Calculated properties

At the r2SCAN+rVV10 level, the band of the O-H stretch of OH bonded to Si (the higher in wavenumber of 2 such; one mode per cell) at the reacting site after the step O-HfCl3* + Me2NNH2 → O-HfCl2(NHNMe2)* + HCl (earlier: HfCl4 binds at O-H and loses Cl as HCl) on α-cristobalite SiO₂(101) surface with 4.9 single silanol groups per nm² (1.6 nm² cell) (remark: such values missed their lab check in r2SCAN+rVV10; the product may have lower forms) shows a harmonic wavenumber of 3847 cm-1, an anharmonic wavenumber (Morse estimate) of 3663 cm-1 and a harmonic wavenumber with D in place of H of 2801 cm-1.